* Al$_4$As$_3$Sb [Cm, no. 8]: PET-OMat-S (machine-learned potential) volume 25.1 Å³ per atom
* Bi$_3$SbTe$_6$ [Pm, no. 6], sheet, 1 layer: r²SCAN+D3(BJ) mean NN distance 3.054 Å, distance between the outermost atomic planes 7.531 Å, length of lattice vector a 4.343 Å, cell length b 7.535 Å
* WZ AlAs, neutral Al antisite on the As site (AlAs), 36-atom cell: MS2 computed largest gap near E$_F$ 0.975 eV, computed occupied-unoccupied gap 0.000 eV [experiment: undoped AlAs (F-43m): band gap 2.23 eV]
* GaAlInP$_3$ [P3m1, no. 156]: hybrid DFT (HSE06) computed min. direct gap 2.002 eV
* LaTiTaO$_6$ [P312, no. 149], (11$\bar{2}$0)-oriented surface, 10.5 Å film: DFT (PBE) IP 6.72 eV
* Bi$_4$SeS$_5$ [Pm, no. 6], sheet, 3 layers: HSE06@PBE (remark: doubtful) CBM depth below vacuum 4.94 eV
* SiC [C2/m, no. 12]: DFT (r2SCAN) length of lattice vector a 10.14 Å, cell length b 3.095 Å, length of lattice vector c 5.589 Å
* MgCr$_2$O$_4$ [I4$_1$/amd, no. 141], Zn dopant on a Mg site (ZnMg), 1 in 4: DFT (r2SCAN) length of lattice vector a 5.923 Å, length of lattice vector c 8.261 Å, mean distance between the dopant and its 4 nearest neighbours 1.963 Å, volume change per atom -0.054 %
* SnGeBi$_3$SbSe$_8$, sheet: DFT-LDA mixing enthalpy ΔH$_{mix}$ with respect to SnGeBi$_4$Se$_8$ and SnGeSb$_4$Se$_8$ in the same 2D structure -0.590 meV per atom
* HfVN$_2$ [P$\bar{6}$m2, no. 187], (11$\bar{2}$0)-oriented surface, 7.3 Å film: DFT (r2SCAN) work function 3.94 eV
* InAl$_2$As$_3$ [P3m1, no. 156]: DFT (PBE) computed min. direct gap 0.850 eV
* Bi$_4$O$_4$IBr$_3$ [Pm, no. 6]: SevenNet-0 (machine-learned potential) compression modulus 19 GPa
* SnSi$_3$C$_2$Ge$_2$ [P3m1, no. 156], Sb dopant on a Sn site (SbSn), 1 in 4: DFT (PBE) (remark: doubtful: it includes the strain energy of another functional's geometry) energy of substitution 1.32 eV
* Ta$_3$Co$_3$Ge$_2$Si [P$\bar{6}$2m, no. 189]: revPBE magnetization M 0.13 μ_B/atom
* Nb, (111) film, about 10 Å thick, with W for the outermost Nb: revPBE density of states within about 0.2 eV of the Fermi energy 1.103 states/eV per atom
* Hf$_4$C$_3$N [R$\bar{3}$m, no. 166], Cl dopant on a C site (ClC) (site 2 of 2), 1 in 12: DFT (r2SCAN) length of lattice vector a 3.281 Å, length of lattice vector c 32.14 Å, mean distance between the dopant and its 6 nearest neighbours 2.491 Å, volume change per atom 2.090 %
* Bi6TeSe5 [P3m1], neutral Se vacancy (site 2 of 5), 36-atom cell: DFT-LDA computed occupied-unoccupied gap 0.000 eV
* Nb3HfO8 [Immm], N substituting for O (site 3 of 5), 1 in 16: optB88-vdW (remark: doubtful: it includes the strain energy of another functional's geometry) energy of substitution 2.71 eV
* K$_4$AgAuAs$_2$ [C2/m, no. 12]: DFT (PBE) hole effective mass (harmonic mean over directions) 1.540 mₑ
* SrHfTaNbO$_8$ [Cm, no. 8]: HSE06@PBE computed band gap 4.97 eV
* CdZnSiO$_4$ [I2$_1$2$_1$2$_1$, no. 24], neutral native Si interstitial ($\mathrm{Si_{i}}$), 28-atom cell: DFT (PBEsol) maximum host-atom displacement Δr$_{max}$ 1.322 Å
* ilmenite-type MgSnO$_3$, Cu dopant on a Mg site (CuMg), 1 in 8: DFT (r2SCAN) energy of substitution 5.45 eV
* Cu$_2$O [Pn$\bar{3}$m, no. 224], (111)-oriented surface, 12.1 Å film: DFT (r2SCAN) mean NN distance 1.839 Å, distance between the top and bottom atomic planes of the slab 11.12 Å, min. internuclear distance 1.815 Å
* Ga$_2$PAs [Cm, no. 8], neutral missing P atom (VP), under -0.75% of biaxial strain in the (11-20) plane ({110} on the underlying cubic axes), 36-atom cell: PW91 (remark: doubtful) total spin magnetic moment of the cell 0.444 Bohr magnetons, maximum site-projected spin moment 0.034 Bohr magnetons